DFT results

Mg2Sc2Zr in I4/mmm by hybrid DFT (HSE06) -> density of states within about 0.2 eV of the Fermi level 0.602 states/eV per atom
LaSc2NO2 in P-3m1 by OFR2 -> density of states within about 0.2 eV of the Fermi level 0.189 states/eV per atom
GeNiZr in P63mc by MGGAC -> density of states within about 0.2 eV of the Fermi level 0.252 states/eV per atom
CuFe2S3 in Pnma, (010) surface, 9.6 Å film by DFT (PBEsol) (remark: doubtful: this method may have relaxed the cell to another structure than the given one) -> density of states within about 0.2 eV of the Fermi level 0.768 states/eV per atom